Computed values

We ran hybrid DFT (HSE06) on the V_Y defect in cubic Y₂O₃ (Ia3̄) (charge +1, spin 1, on the Y site with 6 O at a mean 2.28 Å, about C1 symmetry, nucleus: Y with 6 O at 2.23 to 2.32 Å, 2.28 Å from the atom with the most spin) (remark: the state is in doubt; the isotropic part lacks core polarization) and found that its A_iso(⁸⁹Y) is 2.59 MHz and its anisotropic ⁸⁹Y hyperfine parameter b (A∥ = a + 2b) is -0.44 MHz.